Computed values

Within B3LYP-D4/C-PCM, the aqueous cleavage of the Si-C bond of Si(OH)F2-CH2SiH3 (a cluster model of SiC or SiCO) by water (helped by NH3) (3 added explicit waters, c(etchant) = 1 mol/L, along the associative path) (remark: this method missed its lab check) is found to have a Gibbs free energy at 25 °C of the upper point relative to the lower point (points taken from the ωB97M-V barrier) of 143.6 kJ mol⁻¹.
the aqueous cleavage of the Ge-O bond of Ge(GeH3)3-OH (a cluster model of germanium) by acid hydrolysis with H3O⁺ (3 added explicit waters, c(etchant) = 1 mol/L, along the associative path) was studied in B3LYP-D4/C-PCM (remark: this method missed its lab check; the vibrations don't confirm a saddle), where its Gibbs free energy at 25 °C of the upper point relative to the lower point (points taken from the ωB97M-V barrier) equals 30.2 kJ mol⁻¹.
the wet-etch reaction in which aqueous NH2O⁻ breaks the Si-Si bond of silicon modeled as a Si(SiH3)3-SiH3 cluster (3 added explicit waters, c(etchant) = 1 mol/L, along the associative path) was studied in B3LYP-D4/C-PCM (remark: this method missed its lab check), where its Gibbs free energy at 25 °C of the upper point relative to the lower point (points taken from the ωB97M-V barrier) equals 97.1 kJ mol⁻¹.
the aqueous cleavage of the Ti-O bond of Ti(OH)3-OTi(OH)3 (a cluster model of TiO2) by F⁻ (2 further explicit waters, etchant at 1 mol/L, a path on which the metal first binds the new group) was studied in B3LYP-D4/C-PCM (remark: this method missed its lab check; the metal has fewer neighbors than in many solids, so may react far more easily than its film; the metal may hold too few waters; ωB97M-V's barriers on metals are below measured ones; forms with a further bridge, which can be much lower, were left out), where its Gibbs free energy at 25 °C of the upper point relative to the lower point (points taken from the ωB97M-V barrier) equals 44.1 kJ mol⁻¹.
Within B3LYP-D4/C-PCM, the aqueous oxidation of the Si-H bond of SiH2(SiH3)-H (a cluster model of silicon) by H2O2 with HF (3 further explicit waters, etchant at 1 mol/L, its parts already together, multistep oxidation) (remark: this method missed its lab check) is found to have a Gibbs free energy at 25 °C of the upper point relative to the lower point (points taken from the ωB97M-V barrier) of 148.4 kJ mol⁻¹.
Within B3LYP-D4/C-PCM, the aqueous cleavage of the Si-O bond of Si(OH)2-O in the ring Si(OH)2O(SiH2O)4 (a cluster model of SiO2) by HF with HCl (microsolvated by 3 additional H2O, c(preassociated etchant) = 1 mol/L, associative path) (remark: this method missed its lab check) is found to have a Gibbs free energy at 25 °C of the upper point relative to the lower point (points taken from the ωB97M-V barrier) of 64.9 kJ mol⁻¹.
Within B3LYP-D4/C-PCM, the wet acid-etch step hydrolysing the Al-O bond of Al(OH)2(H2O)-OSi(OH)3, a cluster model of Al silicate, with H3O⁺ in water (microsolvated by 3 additional H2O, c(etchant) = 1 mol/L, bond hydrolysis) (remark: this method missed its lab check; the metal has fewer neighbors than in many solids, so may react far more easily than its film; the metal may hold too few waters; ωB97M-V's barriers on metals are below measured ones; forms with a further bridge, which can be much lower, were left out) is found to have a Gibbs free energy at 25 °C of the upper point relative to the lower point (points taken from the ωB97M-V barrier) of 37.5 kJ mol⁻¹.
Si-C bond oxidation of Si(OH)2F-CH2SiH3 (cluster model for SiC or SiCO) by aqueous H2O2 (reactants plus 3 explicit H2O, etchant conc. 1 M, multistep oxidative route) was studied in B3LYP-D4/C-PCM (remark: this method missed its lab check), where its Gibbs free energy at 25 °C of the upper point relative to the lower point (points taken from the ωB97M-V barrier) equals 127.8 kJ mol⁻¹.